Computed values

Hf₃GeN in Cmcm (spin-orbit: if heavy) was studied in the Boltzmann equation for a metal (r2SCAN, scaled by Ziman's formula, with PBEsol's spin-orbit correction), where its electrical resistivity due to phonon scattering at 77 K in the Ziman approximation, using r2SCAN with any correction for spin-orbit interaction equals 5.27 uOhm cm.

Within r2SCAN+rVV10, the (112) surface of CuAu-ordered InAlAs2 in P-4m2 is found to have an E_vac − E_VBM of 5.4 eV.

Within r²SCAN, the (010) facet of Pt₃Pb₂Sb in Cmcm is found to have a γ_surf of 0.7 J m-2.

Within Boltzmann equation in PET-MAD, on a structure that the potential relaxed and DFT didn't, Ag₂CdSiSe₄ in Pmn2₁ (temperature: 300) is found to have a mean frequency-normalised phonon linewidth at 300 K from MLIP-based Boltzmann transport of 8.51 %.

BaCuPH in P4/nmm was studied in r2SCAN+rVV10, where its formation enthalpy equals -0.6 eV per atom.

TiAl₃ in I4/mmm was studied in r²SCAN, where its transport spin polarization (negative if minority spins dominate) equals 0.00 %, its minimum plasma energy ħω_p over all directions equals 2.26 eV, its maximum plasma frequency over all directions equals 3.77 eV, its ρλ figure of merit equals 21.4 10⁻¹⁶ Ω m², its resistivity–mean free path product along the most favorable axis equals 17.0 10⁻¹⁶ Ω m² and its ρλ figure of merit along the least favorable axis equals 44.2 10⁻¹⁶ Ω m².

Within HSE, La₂HgThO₆ in R3̄m is found to have a calculated lowest direct bandgap of 3.74 eV.

CoAl₃O₆ in R3 was studied in HSE, where its calculated bandgap energy equals 4.8 eV.